DFT results

At the HSE06 with spin–orbit coupling level, holes in Rb2Pb(SeO4)2 [R-3m] shows an absolute Seebeck coefficient S(T = 300 K) at doping level N = 1e+18 cm⁻³ of 717 μV/K, an absolute Seebeck coefficient S(T = 300 K) at doping level N = 1e+19 cm⁻³ of 519 μV/K, an absolute Seebeck coefficient S(T = 300 K) at doping level N = 1e+20 cm⁻³ of 321 μV/K and an absolute Seebeck coefficient S(T = 300 K) at doping level N = 1e+21 cm⁻³ of 128 μV/K.
According to r2SCAN with spin–orbit coupling, valence-band holes in SrHgO₂ [R3̄m, no. 166] has an absolute Seebeck coefficient S(T = 300 K) at doping level N = 1e+18 cm⁻³ of 574 μV/K, an absolute Seebeck coefficient S(T = 300 K) at doping level N = 1e+19 cm⁻³ of 378 μV/K, an absolute Seebeck coefficient S(T = 300 K) at doping level N = 1e+20 cm⁻³ of 202 μV/K and an absolute Seebeck coefficient S(T = 300 K) at doping level N = 1e+21 cm⁻³ of 109 μV/K.
At the r2SCAN with spin–orbit coupling level, CB electrons in Na₃Ca₂TaO₆ [Fddd, no. 70] shows an absolute Seebeck coefficient S(T = 300 K) at doping level N = 1e+18 cm⁻³ of -542 μV/K, an absolute Seebeck coefficient S(T = 300 K) at doping level N = 1e+19 cm⁻³ of -346 μV/K, an absolute Seebeck coefficient S(T = 300 K) at doping level N = 1e+20 cm⁻³ of -174 μV/K and an absolute Seebeck coefficient S(T = 300 K) at doping level N = 1e+21 cm⁻³ of -77 μV/K.
According to r2SCAN with spin–orbit coupling, CB electrons in Zn₃Ti₂O₇ [Cmc2₁, no. 36] has an absolute Seebeck coefficient S(T = 300 K) at doping level N = 1e+18 cm⁻³ of -696 μV/K, an absolute Seebeck coefficient S(T = 300 K) at doping level N = 1e+19 cm⁻³ of -498 μV/K, an absolute Seebeck coefficient S(T = 300 K) at doping level N = 1e+20 cm⁻³ of -306 μV/K and an absolute Seebeck coefficient S(T = 300 K) at doping level N = 1e+21 cm⁻³ of -153 μV/K.
At the r2SCAN with spin–orbit coupling level, holes in Ba2AgCuS2F2 [P-4m2] shows an absolute Seebeck coefficient S(T = 300 K) at doping level N = 1e+18 cm⁻³ of 646 μV/K, an absolute Seebeck coefficient S(T = 300 K) at doping level N = 1e+19 cm⁻³ of 448 μV/K, an absolute Seebeck coefficient S(T = 300 K) at doping level N = 1e+20 cm⁻³ of 252 μV/K and an absolute Seebeck coefficient S(T = 300 K) at doping level N = 1e+21 cm⁻³ of 71 μV/K.
At the r2SCAN with spin–orbit coupling level, valence-band holes in gamma-barium pentafluoroaluminate (remark: The holes are so heavy that they may hop rather than move in bands, which the calculation assumes) shows an absolute Seebeck coefficient S(T = 300 K) at doping level N = 1e+18 cm⁻³ of 783 μV/K, an absolute Seebeck coefficient S(T = 300 K) at doping level N = 1e+19 cm⁻³ of 584 μV/K, an absolute Seebeck coefficient S(T = 300 K) at doping level N = 1e+20 cm⁻³ of 387 μV/K and an absolute Seebeck coefficient S(T = 300 K) at doping level N = 1e+21 cm⁻³ of 195 μV/K.
At the r2SCAN with spin–orbit coupling level, electrons in ZnSiAsP [Cc] shows an absolute Seebeck coefficient S(T = 300 K) at doping level N = 1e+18 cm⁻³ of -435 μV/K, an absolute Seebeck coefficient S(T = 300 K) at doping level N = 1e+19 cm⁻³ of -252 μV/K, an absolute Seebeck coefficient S(T = 300 K) at doping level N = 1e+20 cm⁻³ of -122 μV/K and an absolute Seebeck coefficient S(T = 300 K) at doping level N = 1e+21 cm⁻³ of -34 μV/K.
At the HSE06 with spin–orbit coupling level, holes in SnGe4O9 [C2] shows an absolute Seebeck coefficient S(T = 300 K) at doping level N = 1e+18 cm⁻³ of 728 μV/K, an absolute Seebeck coefficient S(T = 300 K) at doping level N = 1e+19 cm⁻³ of 530 μV/K, an absolute Seebeck coefficient S(T = 300 K) at doping level N = 1e+20 cm⁻³ of 334 μV/K and an absolute Seebeck coefficient S(T = 300 K) at doping level N = 1e+21 cm⁻³ of 148 μV/K.
At the r2SCAN with spin–orbit coupling level, valence-band holes in stannous oxide [Cmce, no. 64] shows an absolute Seebeck coefficient S(T = 300 K) at doping level N = 1e+18 cm⁻³ of 546 μV/K, an absolute Seebeck coefficient S(T = 300 K) at doping level N = 1e+19 cm⁻³ of 351 μV/K, an absolute Seebeck coefficient S(T = 300 K) at doping level N = 1e+20 cm⁻³ of 175 μV/K and an absolute Seebeck coefficient S(T = 300 K) at doping level N = 1e+21 cm⁻³ of 62 μV/K.
According to HSE06 with spin–orbit coupling, valence-band holes in CuBO₂ [I4̄2d, no. 122] (remark: The holes are so heavy that they may hop rather than move in bands, which the calculation assumes) has an absolute Seebeck coefficient S(T = 300 K) at doping level N = 1e+18 cm⁻³ of 817 μV/K, an absolute Seebeck coefficient S(T = 300 K) at doping level N = 1e+19 cm⁻³ of 618 μV/K, an absolute Seebeck coefficient S(T = 300 K) at doping level N = 1e+20 cm⁻³ of 421 μV/K and an absolute Seebeck coefficient S(T = 300 K) at doping level N = 1e+21 cm⁻³ of 234 μV/K.
According to r2SCAN with spin–orbit coupling, valence-band holes in C₆H₆N₄O₃Pb [P1̄, no. 2] has an absolute Seebeck coefficient S(T = 300 K) at doping level N = 1e+18 cm⁻³ of 698 μV/K, an absolute Seebeck coefficient S(T = 300 K) at doping level N = 1e+19 cm⁻³ of 500 μV/K, an absolute Seebeck coefficient S(T = 300 K) at doping level N = 1e+20 cm⁻³ of 303 μV/K and an absolute Seebeck coefficient S(T = 300 K) at doping level N = 1e+21 cm⁻³ of 112 μV/K.
According to r2SCAN with spin–orbit coupling, electrons in YScWO6 [P-31c] has an absolute Seebeck coefficient S(T = 300 K) at doping level N = 1e+18 cm⁻³ of -690 μV/K, an absolute Seebeck coefficient S(T = 300 K) at doping level N = 1e+19 cm⁻³ of -493 μV/K, an absolute Seebeck coefficient S(T = 300 K) at doping level N = 1e+20 cm⁻³ of -306 μV/K and an absolute Seebeck coefficient S(T = 300 K) at doping level N = 1e+21 cm⁻³ of -151 μV/K.
According to r2SCAN with spin–orbit coupling, CB electrons in calcium metavanadate [C2/m, no. 12] (remark: The electrons are so heavy that they may hop rather than move in bands, which the calculation assumes) has an absolute Seebeck coefficient S(T = 300 K) at doping level N = 1e+18 cm⁻³ of -830 μV/K, an absolute Seebeck coefficient S(T = 300 K) at doping level N = 1e+19 cm⁻³ of -632 μV/K, an absolute Seebeck coefficient S(T = 300 K) at doping level N = 1e+20 cm⁻³ of -434 μV/K and an absolute Seebeck coefficient S(T = 300 K) at doping level N = 1e+21 cm⁻³ of -239 μV/K.
According to HSE06 with spin–orbit coupling, holes in AgInP2Se6 [P-31c] has an absolute Seebeck coefficient S(T = 300 K) at doping level N = 1e+18 cm⁻³ of 626 μV/K, an absolute Seebeck coefficient S(T = 300 K) at doping level N = 1e+19 cm⁻³ of 429 μV/K, an absolute Seebeck coefficient S(T = 300 K) at doping level N = 1e+20 cm⁻³ of 239 μV/K and an absolute Seebeck coefficient S(T = 300 K) at doping level N = 1e+21 cm⁻³ of 91 μV/K.
At the r2SCAN with spin–orbit coupling level, valence-band holes in In(TeO₃)F [P2₁/c, no. 14] shows an absolute Seebeck coefficient S(T = 300 K) at doping level N = 1e+18 cm⁻³ of 681 μV/K, an absolute Seebeck coefficient S(T = 300 K) at doping level N = 1e+19 cm⁻³ of 483 μV/K, an absolute Seebeck coefficient S(T = 300 K) at doping level N = 1e+20 cm⁻³ of 287 μV/K and an absolute Seebeck coefficient S(T = 300 K) at doping level N = 1e+21 cm⁻³ of 114 μV/K.
At the r2SCAN with spin–orbit coupling level, valence-band holes in cinnabar (mercuric sulfide) [P3₂21, no. 154] shows an absolute Seebeck coefficient S(T = 300 K) at doping level N = 1e+18 cm⁻³ of 635 μV/K, an absolute Seebeck coefficient S(T = 300 K) at doping level N = 1e+19 cm⁻³ of 437 μV/K, an absolute Seebeck coefficient S(T = 300 K) at doping level N = 1e+20 cm⁻³ of 245 μV/K and an absolute Seebeck coefficient S(T = 300 K) at doping level N = 1e+21 cm⁻³ of 84 μV/K.